First-principles data

first-order saddle point along the gas-phase oxidative-addition pathway from IrCl(CO)2 + H2O to IrH(OH)Cl(CO)2, on the singlet surface / ωB97X-D3(BJ) / imag. freq. (abs. value): 1180 cm^-1 / Hirshfeld fragment charge (first reactant): 0.05 e
a single Ru adatom on one layer of pseudomorphic Ir on Rh(111) / r2SCAN+rVV10 (remark: this method missed its lab check on metal adatoms; the program warned about an electronic state; functionals disagree on its spin; the slab's magnetism may be an artefact; the added element's arrangement is assumed) / atomic adsorption energy with respect to the isolated atom (negative means binding): -5.011 eV
one iron atom on free-standing graphene with a double vacancy whose 4 edge atoms are replaced by oxygen, where the adatom comes to rest / r2SCAN+rVV10 / electrons lost by Fe according to Bader charge analysis: 1.15 e / μ_Fe (Hirshfeld): 3.39 μ_B / total magnetisation: 4 μ_B / shortest Fe-O distance: 1.88 angstrom / shortest Fe-C distance: 1.95 angstrom
TiN (100), bare, reaction MoCp2H2 → MoH2(C5H5)* + C5H5* (MoCp2H2 = bis(cyclopentadienyl)dihydridomolybdenum) at a full inhibitor layer of butanethiol (bound by BuSH → C4H9S* + ½ H2; 5.6 per nm²), 1.78 nm² slab cell, gas phase at 10 Pa / transition-state theory on optB88-vdW//r2SCAN+rVV10 (remark: not checked against measurements; from a constrained structure, not a true saddle; the inhibitors move aside, over an unknown barrier; the reference layer relaxed to a lower form; with estimated vibrations) / log10 of the forward rate constant from the adsorbed state (s⁻¹) at 250 °C: -64.1
SiO2 on 3C-SiC(001), Si atom (bonded to 4 O at 1.59 to 1.62 Å; 4.0 Å into the amorphous SiO2 from the interface) in a stack / HSE06 ΔSCF (remark: atoms' shifts narrowly missed their lab check; one small model of the interface; the frozen core made Si's shifts 12% too large in test molecules; includes this model's interface dipole) / core-level Si 2p binding-energy shift (relative to the mean line inside the 3C-SiC): 2.27 eV
am-Ga2O3, O atom (neighbours Ga at 1.85 Å (which has 4 O), Ga at 1.98 Å (5 O), Ga at 2.02 Å (4 O); 2.79 Å from the defect) at an O vacancy holding one H (charge 0; as H on metal; the missing O was bonded to 3 Ga; nearest metals Ga at 1.8 Å, Ga at 2.0 Å, Ga at 2.1 Å, Ga at 3.2 Å and Ga at 3.4 Å) / r2SCAN meta-GGA (remark: not checked against measurements; a learned potential made the glass; this form is never the stable one in HSE06) / one-third of the trace of the ¹⁷O hyperfine tensor: -102 MHz / principal value of A(¹⁷O) with the smallest magnitude: -74.0 MHz / intermediate-magnitude ¹⁷O A-tensor principal component: -75.0 MHz / principal ¹⁷O hyperfine coupling constant of largest magnitude: -157 MHz
am-InGaZnO4, metal with a share of the trapped electrons at interstitial H (charge -1; with two electrons trapped on metals) / HSE06 ΔSCF on r2SCAN geometries (remark: not checked against measurements; a learned potential made the glass; without the cell's charged background, about 0.2 eV higher per unit of positive charge; some sites may ionize in a larger cell; some sites aren't minima in HSE06; most sites include a lasting rearrangement of the glass; most sites are probably less stable than at charge +1) / ΔEB(In 3d) relative to the In average in the defect-free film (mean of the 14 sites coordinated to 5 O): -0.56 eV / Zn 2p ⟨ΔEb⟩ over 23 Zn sites (zero at the mean Zn binding energy of the film without defects): -0.20 eV / Zn 2p CLS (min. of 23 Zn sites, site BE minus average Zn BE in the defect-free film): -1.06 eV / Zn 2p BE shift vs. the defect-free film's Zn mean (highest of 23 sites occupied by Zn): 0.26 eV / ΔEB(Zn 2p) relative to the Zn average in the defect-free film (mean of the 19 sites coordinated to 3 O): -0.25 eV / ΔEB(Zn 2p) relative to the Zn average in the defect-free film (mean of the 3 sites coordinated to 4 O): -0.03 eV
GeSi3 [P-4m2], interstitial Ni, an ordered alloy, in the growth that favours it most, with chemical potentials relative to the elements of -1.05 eV for Ni / r2SCAN with HSE06 band edges (remark: a lower state may be missing; not checked against measurements) / defect formation energy at the valence band maximum (q = 0): 1.93 eV / defect formation energy E^f for a mid-gap Fermi level: 1.93 eV